Calculated properties

Task: estimate the r2SCAN result for the cubic Laves phase YPt$_{2}$(111) surface (a half layer of Y termination above 3 Pt).
Answer: work function Φ 3.06 eV

Q: What does r2SCAN give for the (001) surface plane of Fe-Ir compound FeIr$_{3}$ (I4/mmm) (2 Ir termination above FeIr)?
A: The work function Φ is 5.26 eV.